Computed values

Task: estimate the GGA-PBE result for Pb2AlNbO6 (P4/mmm, tetragonal) (remark: doubtful).
Answer: mean electron effective mass 0.42 m_e

Q: What does GGA-PBE give for β-LiAlH4 (+2% axial strain in the [001] direction)?
A: The mean electron effective mass is 0.48 m_e.

Q: What does GGA-PBEsol give for MgZnGe2O6 (R3)?
A: The mean electron effective mass is 0.28 m_e.

Task: estimate the LDA result for Mo2SSe3 (P3m1, trigonal) (remark: doubtful).
Answer: mean electron effective mass 0.60 m_e

Task: estimate the GGA-PBE result for Ge2HfTiO6 (Fm-3m, cubic).
Answer: mean electron effective mass 0.28 m_e

Q: What does GGA-PBEsol give for Ge2Si3 (Imm2) (+0.5% uniaxial strain along [001])?
A: The mean electron effective mass is 0.26 m_e.

Q: What does r²SCAN give for a two-dimensional crystal of SnO (uniaxial ε = -3% along the shortest lattice translation) (remark: doubtful)?
A: The mean electron effective mass is 1.02 m_e.

Task: estimate the r2SCAN+rVV10 result for Pb2HfSnO6 (P4/mmm).
Answer: mean electron effective mass 0.29 m_e